LaBi2O4I (space group P4/mmm) | BEEF-vdW | second-order elastic constant C33: 69.31 GPa | second-order elastic constant C44: 16.57 GPa | Poisson's ratio (Hill): 0.283 | longitudinal wave speed cL in a polycrystal: 3.580 km/s | vt (polycrystal): 1.968 km/s | Debye temperature ΘD from the average sound velocity: 238.8 K
Lu4FeZn3 (space group P4/mmm), on the lattice of Sc4FeZn3 | DFT (PBEsol) | second-order elastic constant C33: 155.9 GPa | second-order elastic constant C44: 71.42 GPa | Poisson's ratio (Hill): 0.331 | longitudinal wave speed cL in a polycrystal: 4.096 km/s | vt (polycrystal): 2.059 km/s | Debye temperature ΘD from the average sound velocity: 267.0 K
Ba2RuHgN (space group P4/mmm) | GAM | second-order elastic constant C33: 196.6 GPa | second-order elastic constant C44: 21.21 GPa | Poisson's ratio (Hill): 0.275 | longitudinal wave speed cL in a polycrystal: 3.355 km/s | vt (polycrystal): 1.868 km/s | Debye temperature ΘD from the average sound velocity: 204.3 K
Nb3Al2Mo4 (space group P-3m1) | r2SCAN meta-GGA | second-order elastic constant C33: 332.4 GPa | second-order elastic constant C44: 65.73 GPa | Poisson's ratio (Hill): 0.334 | longitudinal wave speed cL in a polycrystal: 5.950 km/s | vt (polycrystal): 2.974 km/s | Debye temperature ΘD from the average sound velocity: 391.2 K
BaHSI (space group P63mc) | r2SCAN meta-GGA | second-order elastic constant C33: 26.63 GPa | second-order elastic constant C44: 8.36 GPa | Poisson's ratio (Hill): 0.337 | longitudinal wave speed cL in a polycrystal: 2.772 km/s | vt (polycrystal): 1.375 km/s | Debye temperature ΘD from the average sound velocity: 141.8 K
KVSe2 (space group P63/mmc) | DFT (PBEsol) | second-order elastic constant C33: 139.5 GPa | second-order elastic constant C44: 39.16 GPa | Poisson's ratio (Hill): 0.229 | longitudinal wave speed cL in a polycrystal: 4.825 km/s | vt (polycrystal): 2.860 km/s | Debye temperature ΘD from the average sound velocity: 343.3 K
Sn4TeS7 (space group P3m1) | rVV10 | second-order elastic constant C33: 28.93 GPa | second-order elastic constant C44: 9.16 GPa | Poisson's ratio (Hill): 0.268
Sc4Ni3In (space group R-3m) | r2SCAN meta-GGA | second-order elastic constant C33: 171.5 GPa | second-order elastic constant C44: 40.02 GPa | Poisson's ratio (Hill): 0.327 | longitudinal wave speed cL in a polycrystal: 5.253 km/s | vt (polycrystal): 2.665 km/s | Debye temperature ΘD from the average sound velocity: 344.1 K
LuPd4 (space group I4/m) | r2SCAN meta-GGA | second-order elastic constant C33: 189.3 GPa | second-order elastic constant C44: 63.44 GPa | Poisson's ratio (Hill): 0.359 | longitudinal wave speed cL in a polycrystal: 4.186 km/s | vt (polycrystal): 1.962 km/s | Debye temperature ΘD from the average sound velocity: 258.6 K
Mg2ZnSb2 (space group P3m1) | r2SCAN meta-GGA | second-order elastic constant C33: 87.60 GPa | second-order elastic constant C44: 13.57 GPa | Poisson's ratio (Hill): 0.312 | longitudinal wave speed cL in a polycrystal: 4.016 km/s | vt (polycrystal): 2.099 km/s | Debye temperature ΘD from the average sound velocity: 240.2 K
CaOsCoC2 (space group I-4m2) | DFT (PBEsol) | second-order elastic constant C33: 169.3 GPa | second-order elastic constant C44: 14.26 GPa | Poisson's ratio (Hill): 0.327
La2Ni2SnSiN2 (space group P4mm) | HSE06 hybrid DFT | second-order elastic constant C33: 241.6 GPa | second-order elastic constant C44: 77.88 GPa | Poisson's ratio (Hill): 0.310 | longitudinal wave speed cL in a polycrystal: 5.330 km/s | vt (polycrystal): 2.794 km/s | Debye temperature ΘD from the average sound velocity: 365.7 K